First-principles data

CdZn3SeTe3 (space group #160), Ga_Cd center, 1 of 4 replaced by PET-MAD-S 1.6 (machine-learned potential) -> substitution energy 0.76 eV
A15 Nb3Sn, Sr_Nb center, 1 of 24 replaced by MS-B86bl (remark: doubtful: it includes the strain energy of another functional's geometry) -> substitution energy 3.37 eV
KInCl3 (space group R3), Cd substituting for In (site 1 of 2), 1 in 8 by r2SCAN+D3(BJ) (remark: doubtful) -> substitution energy 0.78 eV
VCuAl (space group #129), W_V center, 1 of 8 replaced by HSE06 -> substitution energy 0.37 eV
Pb3SSeTe (space group C2/m), Cl substituting for S, 1 in 6 by HSE06 (remark: doubtful: it includes the strain energy of another functional's geometry) -> substitution energy -0.27 eV
Y2S2Se (space group #71), Cl_S center, 1 of 14 replaced by r2SCAN -> substitution energy 0.52 eV
NbMoSn4 (space group #140), Sb_Sn center, 1 of 16 replaced by PBEsol -> substitution energy -0.12 eV
Hf2SnSSe5 (space group #156), Al_Sn center, 1 of 4 replaced by rVV10 -> substitution energy -0.65 eV
Ca3Pt2Ga4 (space group #12), Co_Pt center, 1 of 6 replaced by r2SCAN -> substitution energy 2.49 eV
monoclinic Cu2SnS3, Pb_Cu center (site 2 of 2), 1 of 12 replaced by r2SCAN -> substitution energy 1.32 eV
TaWSi4 (space group #12), Ge_Si center (next to 5 Si, 4 Ta and 1 W), 1 of 24 replaced by HSE06 -> substitution energy 0.56 eV
Y2PdGa (space group #225), Hf_Y center, 1 of 16 replaced by r2SCAN+SOC -> substitution energy 0.46 eV
Mg2Zr3O8 (space group C2/m), Sb substituting for Zr (site 2 of 2), 1 in 6 by PBEsol -> substitution energy 6.94 eV
TiTa2Fe3 (space group #123), Ru_Fe center (14-fold site), 1 of 12 replaced by OFR2 (remark: doubtful: it includes the strain energy of another functional's geometry) -> substitution energy -0.57 eV
In2Bi2Te5 (space group #164), Pb_In center, 1 of 8 replaced by HSE06+D3(BJ) (remark: doubtful: it includes the strain energy of another functional's geometry) -> substitution energy 0.09 eV
BaIrO3 (space group #15), Sc_Ba center (10-fold site), 1 of 6 replaced by r2SCAN -> substitution energy -0.21 eV
wurtzite MgTe (space group #186), Mo_Mg center, 1 of 24 replaced by HSE06 -> substitution energy 3.90 eV
Hf2Ge (space group #140), Be_Ge center, 1 of 8 replaced by PBEsol -> substitution energy 1.78 eV
CaRhAl5 (space group #123), Cd_Al center (12-fold site), 1 of 20 replaced by r2SCAN -> substitution energy 0.25 eV
ZrW2O8 (space group #31), Se_O center (site 4 of 6), 1 of 32 replaced by vdW-DF-cx (remark: doubtful: it includes the strain energy of another functional's geometry) -> substitution energy 2.92 eV
V4GaSiN2 (space group P-6m2), In substituting for V (site 1 of 2), 1 in 16 by r2SCAN-L (remark: doubtful: it includes the strain energy of another functional's geometry) -> substitution energy 4.13 eV
ScGaAl2N4 (space group #65), Si_Ga center, 1 of 4 replaced by PBEsol -> substitution energy -0.51 eV
HfTi4NbN6 (space group #99), Zr_Hf center, 1 of 4 replaced by HSE06 -> substitution energy 0.03 eV
Ca2BiSbO6 (space group R-3), Sn substituting for Sb, 1 in 4 by optB88-vdW (remark: doubtful: it includes the strain energy of another functional's geometry) -> substitution energy 0.77 eV
tetragonal SiS2, Ge_Si center, 1 of 16 replaced by PBEsol -> substitution energy 0.97 eV
chalcopyrite AgAlSe2 (space group I-42d), Zn substituting for Ag, 1 in 10 by r2SCAN -> substitution energy 0.91 eV
GaVO4 (space group #63), Nb_V center, 1 of 6 replaced by r2SCAN (remark: doubtful: two programs disagree under PBEsol) -> substitution energy -0.46 eV
YAg7Al5 (space group C2), Ga substituting for Al (next to 6 Ag and 4 Al), 1 in 10 by SevenNet-0 (machine-learned potential) -> substitution energy 0.08 eV
HfNiSi2 (space group #129), Pt_Ni center, 1 of 8 replaced by r2SCAN -> substitution energy -0.05 eV
Hf3Ti2N5 (space group I4/mmm), Pb substituting for Hf (site 2 of 2), 1 in 15 by PBEsol -> substitution energy 8.04 eV
Sc6MoAs2 (space group #189), Mn_Sc center (12-fold site), 1 of 18 replaced by r2SCAN+rVV10 (remark: doubtful: it includes the strain energy of another functional's geometry) -> substitution energy 0.63 eV
Rb2ThSnS4 (space group #10), Na_Rb center (site 2 of 2), 1 of 8 replaced by r2SCAN -> substitution energy 0.65 eV